Simulation summary

| compound | system | method | remark | nuclear quadrupole coupling constant C_Q of ¹⁷O [MHz] | EFG tensor asymmetry |
|---|---|---|---|---|---|
| amorphous InGaZnO4 quenched at 3 K/ps | O atom (bonded to 2 In, 1 Ga and 1 Zn at 1.85 to 2.29 Å), quenched structure 2, no defects | r2SCAN | such values missed their lab check; a learned potential made the glass | 4.40 | 0.54 |
| amorphous GaZnO_x (Ga/Zn = 1/1) | O atom (neighbours Ga at 1.88 Å (which has 4 O), Ga at 1.91 Å (4 O), Zn at 2.13 Å (4 O), Zn at 2.28 Å (4 O); 2.75 Å from the defect) at interstitial H (charge -1; as H on metal; nearest metals Zn at 1.6 Å, Ga at 2.6 Å, Zn at 2.6 Å, Zn at 3.0 Å and Ga at 3.1 Å) | HSE06 on r2SCAN geometries | such values missed their lab check; a learned potential made the glass; usually not the lowest form at this charge; the sign means little, as η is near 1 | -3.64 | 0.96 |